At the HSE level, a neutral Te monovacancy in B1 Hf2 Te1 in R-3m, No. 166 (28 atoms per supercell) shows a DOS near EF (about ±0.4 eV) of 0.330 states/eV per atom.
At the HSE level, As substituting for Au in Au in Fm-3m (1 in 27) shows a DOS near EF (about ±0.4 eV) of 0.220 states/eV per atom.
According to vdW-DF3-opt2, HfIr2Zn intermetallic in Fm-3m, No. 225 (remark: doubtful) has a DOS near EF (about ±0.4 eV) of 0.189 states/eV per atom.
According to HSE, hafnium molybdenum silicide (Hf2Mo3Si) in P63/mmc, No. 194 has a DOS near EF (about ±0.4 eV) of 0.575 states/eV per atom.
At the r2SCAN+SOC level, PdCuZnAl intermetallic in P4mm, No. 99 shows a DOS near EF (about ±0.4 eV) of 0.260 states/eV per atom.
According to v2-sregTM, a Sn atom occupying an Al lattice site (site 2 of 5) in RuPt2Ni2Al5 intermetallic in P4mm, No. 99 (with 4% tin) has a DOS near EF (about ±0.4 eV) of 0.373 states/eV per atom.
At the vdW-DF-cx level, a Cd atom occupying a Zn lattice site (site 1 of 2) in CrZn6 intermetallic in I4/mmm, No. 139 (1 out of 24) shows a DOS near EF (about ±0.4 eV) of 0.438 states/eV per atom, a spin polarisation in the vicinity of the Fermi level of -9.21 %, a net μ_spin per cell of 0.672 μB and a largest atomic spin magnetic moment of 1.752 μB.
At the HISS level, calcium copper zinc germanide (Ca2CuZn4Ge3) in P-4m2, No. 115 shows a DOS near EF (about ±0.4 eV) of 0.209 states/eV per atom.